{"formula": "Y2ScAlN4(11-20) surface", "sg": "R3m", "case": "8.2 Å film", "xc": "hybrid DFT (HSE06)", "theoretical direct band gap [eV]": 1.595}
{"formula": "4H-Ge", "sg": "P63/mmc", "case": "(0001) surface, 13.4 Å film, hydrogen-capped", "xc": "rSCAN", "theoretical direct band gap [eV]": 0.563}
{"formula": "HfTiO4", "sg": "P2/c", "case": "(001) surface, 7.6 Å film", "xc": "r2SCAN+D3(BJ)-ATM", "theoretical direct band gap [eV]": 2.829}
{"formula": "RuNiSi2", "sg": "Pmn21", "xc": "LAK", "remark": "doubtful: the gap is so narrow that the bands may be crossed or inverted", "theoretical direct band gap [eV]": 0.143}
{"formula": "WMoS3Se", "sg": "Pm", "case": "freestanding sheet, 2 layers", "xc": "PBE+D3(BJ)", "theoretical direct band gap [eV]": 1.286}
{"formula": "Ti2N2O(110) surface", "sg": "Cmc21", "case": "5.1 Å film", "xc": "DFT (PBEsol)", "theoretical direct band gap [eV]": 2.322}
{"formula": "wurtzite BeO(11-20) surface", "sg": "P63mc", "case": "13.5 Å film", "xc": "DFT (PBE)", "remark": "doubtful", "theoretical direct band gap [eV]": 6.835, "lab value": "bulk BeO (P63mc): band gap 10.6 eV"}
{"formula": "CsK3Cl4(11-20) surface", "sg": "R-3m", "case": "11.6 Å film", "xc": "DFT (PBE)", "theoretical direct band gap [eV]": 4.237}
{"formula": "CdS", "sg": "P63/mmc", "xc": "HSE06@PBE", "theoretical direct band gap [eV]": 1.650, "lab value": "CdS (greenockite, P63mc): band gap 2.4 eV"}
{"formula": "Ge2Sc2Se2Te3(010) surface", "sg": "Cm", "case": "5.7 Å film", "xc": "hybrid DFT (HSE06)", "theoretical direct band gap [eV]": 1.879}
{"formula": "B2NP(11-20) surface", "sg": "R3m", "case": "5.8 Å film", "xc": "hybrid DFT (HSE06)", "theoretical direct band gap [eV]": 2.077}
{"formula": "Cd2STe(11-20) surface", "sg": "P3m1", "case": "6.5 Å film", "xc": "DFT (PBEsol)", "theoretical direct band gap [eV]": 1.796}